Computed values

Crystal; Space group; Method; Result
Ca-La-Sn compound CaLa3Sn2; Ibam; DFT (r2SCAN); volume 34.0 Å³ per atom
Sc4SbAsTe2; P2/m; DFT (r2SCAN); "plasma frequency 3.40 eV; rms Fermi velocity 4.55 ×10⁵ m/s; resistivity times mean free path 20.3 ×10⁻¹⁶ Ω m²; lowest plasma frequency 2.89 eV; highest plasma frequency 3.78 eV; resistivity times mean free path along best axis 16.7 ×10⁻¹⁶ Ω m²"
cesium hafnium sulfide (Cs4HfS4); I-42m; r²SCAN+rVV10; calculated least direct gap with spin-orbit coupling 3.34 eV
LiAgC2; P-6m2; r²SCAN+SOC; "valence spin splitting 0.00 meV; conduction spin splitting 0.00 meV"
C4H10N4O2; C2/c; r²SCAN+rVV10; "nearest neighbours (C–H) 1.09 Å; nearest neighbours (O–N) 1.24 Å; nearest neighbours (N–N) 1.31 Å"
Mg-Pd-Sn compound Mg2Pd3Sn2; R3m; DFT (r2SCAN); "mean Bader basin volume (Mg) 6.0 Å³; mean Bader basin volume (Pd) 23.1 Å³; mean Bader basin volume (Sn) 23.8 Å³"
calcium nickel antimonide (CaNi4Sb12); Im-3; DFT (r2SCAN); formation energy -0.21 eV per atom
rubidium beryllium indium iodide (RbBeInI4); P21/m; r²SCAN+rVV10; band centre from the valence band top (filled shells, I 5p) -1.94 eV